Computed values

Ag5Cu6NiSn4 [Pm, #6]; PBEsol; density of states within about 0.4 eV of the Fermi level 0.314 states/eV per atom
HfPd [Cmcm], Zn substituting for Pd, 1 in 12; HSE06; density of states within about 0.4 eV of the Fermi level 0.498 states/eV per atom
Ba3Ga2GeSi [C2/c, #15]; PBEsol; density of states within about 0.4 eV of the Fermi level 0.489 states/eV per atom
N9Ta8V [R3m, #160], dopants on mutually distant sites; HSEsol; density of states within about 0.4 eV of the Fermi level 0.031 states/eV per atom